DFT results

Li2SnTeO6 [Pnn2]; at 0 K, r2SCAN+rVV10; maximum clamped Pockels coefficient r^S: 0.80 pm/V; max. n³r^S: 5.0 pm/V; clamped n³r/ε in the optimal direction (ε parallel to the applied field): 0.42 pm/V
TiOF2 [P4/mmm]; at 0 K, the Pockels tensor; maximum clamped Pockels coefficient r^S: 0.00 pm/V; maximum clamped n³r/ε (ε along the applied field): 0.00 pm/V; clamped Pockels figure of merit n³r maximised over direction: 0.0 pm/V
MgZn4Te5 [P3m1]; at 0 K, r2SCAN; maximum clamped Pockels coefficient r^S: 3.70 pm/V; maximum clamped n³r/ε (ε along the applied field): 7.07 pm/V; clamped Pockels figure of merit n³r maximised over direction: 69.0 pm/V
β-Li3VO4; at 0 K, r2SCAN+rVV10; maximum clamped Pockels coefficient r^S: 0.66 pm/V; clamped Pockels figure of merit n³r maximised over direction: 3.6 pm/V; maximum clamped n³r/ε (ε along the applied field): 0.56 pm/V
CsGa3(SeO3)2F6 [P6_3mc]; at 0 K, r2SCAN+rVV10; maximum clamped Pockels coefficient r^S: 1.16 pm/V; max. n³r^S: 4.9 pm/V; clamped n³r/ε in the optimal direction (ε parallel to the applied field): 0.80 pm/V
calcium tin nitride (CaSnN2) [Pna2_1]; at 0 K, r2SCAN; maximum clamped Pockels coefficient r^S: 1.21 pm/V; maximum clamped n³r/ε (ε along the applied field): 1.36 pm/V; clamped Pockels figure of merit n³r maximised over direction: 15.9 pm/V
Cd4TeSe3 [P-43m]; at 0 K, r2SCAN+rVV10; maximum clamped Pockels coefficient r^S: 4.80 pm/V; clamped Pockels figure of merit n³r maximised over direction: 86.3 pm/V; maximum clamped n³r/ε (ε along the applied field): 8.47 pm/V
potassium tantalum tungsten oxide (KTaWO6) [Ima2]; at 0 K, r2SCAN+rVV10; maximum clamped Pockels coefficient r^S: 28.69 pm/V; max. n³r^S: 228.8 pm/V; clamped n³r/ε in the optimal direction (ε parallel to the applied field): 5.76 pm/V
Ag2SiO3 [Cmc2_1]; at 0 K, r2SCAN; maximum clamped Pockels coefficient r^S: 5.60 pm/V; clamped Pockels figure of merit n³r maximised over direction: 50.1 pm/V; maximum clamped n³r/ε (ε along the applied field): 2.96 pm/V
cadmium zinc selenide (Cd2ZnSe3) [Imm2]; at 0 K, r2SCAN+rVV10; maximum clamped Pockels coefficient r^S: 4.01 pm/V; clamped Pockels figure of merit n³r maximised over direction: 67.0 pm/V; maximum clamped n³r/ε (ε along the applied field): 6.85 pm/V
strontium tin oxide (SrSnO2) [Pmmn]; at 0 K, the Pockels tensor; maximum clamped Pockels coefficient r^S: 0.00 pm/V; clamped n³r/ε in the optimal direction (ε parallel to the applied field): 0.00 pm/V; max. n³r^S: 0.00 pm/V
Cu2MgSiTe4 [I-42m]; at 0 K, r2SCAN+rVV10; maximum clamped Pockels coefficient r^S: 5.83 pm/V; max. n³r^S: 163.9 pm/V; clamped n³r/ε in the optimal direction (ε parallel to the applied field): 15.36 pm/V
zinc-blende CdTe [F-43m]; at 0 K, r2SCAN; maximum clamped Pockels coefficient r^S: 6.96 pm/V; max. n³r^S: 143.6 pm/V; clamped n³r/ε in the optimal direction (ε parallel to the applied field): 13.43 pm/V
AgCd2GaS4 [Pmn21]; at 0 K, r2SCAN; maximum clamped Pockels coefficient r^S: 3.17 pm/V; maximum clamped n³r/ε (ε along the applied field): 4.79 pm/V; clamped Pockels figure of merit n³r maximised over direction: 44.1 pm/V
wurtzite AlN [P6_3mc]; at 0 K, r2SCAN; maximum clamped Pockels coefficient r^S: 2.39 pm/V; clamped n³r/ε in the optimal direction (ε parallel to the applied field): 2.37 pm/V; max. n³r^S: 21.5 pm/V
CaSe [F-43m]; at 0 K, r2SCAN; maximum clamped Pockels coefficient r^S: 3.05 pm/V; maximum clamped n³r/ε (ε along the applied field): 3.54 pm/V; clamped Pockels figure of merit n³r maximised over direction: 21.2 pm/V